Simulation summary

Q: What does HSE06 give for Cd at the Zr position in monoclinic zirconium oxide in #14 (charge -1, spin 1/2, about C1 symmetry, nucleus: Zr with 7 O at 2.06 to 2.29 Å, 2.15 Å from the atom with the most spin) (remark: this charge is never the stable one; the isotropic part is numerically unsure by about 3 MHz; the isotropic part lacks core polarization)?
A: The isotropic hyperfine parameter a for zirconium-91 is 10.4 MHz.

Task: estimate the r²SCAN on HSE06 geometries result for the complex formed by Ga at the Hf position and a missing O atom in ordered Hf0.5Zr0.5O2 in #7 (polar orthorhombic phase, Hf and Zr in alternate (001) planes, charge -2, spin 1/2, on the O site with 2 Hf and 1 Zr at a mean 2.11 Å, about C1 symmetry, nucleus: Zr with 7 O at 2.05 to 2.30 Å, with the most spin) (remark: hardly checked against measurements for such a metal; much of the isotropic part may be the PAW potential's error; the isotropic part is numerically unsure by about 3 MHz; the orbital term is left out, and may be large; the isotropic part lacks core polarization; in a test radical the isotropic part was over 25% off the all-electron value).
Answer: isotropic hyperfine parameter a for zirconium-91 24.7 MHz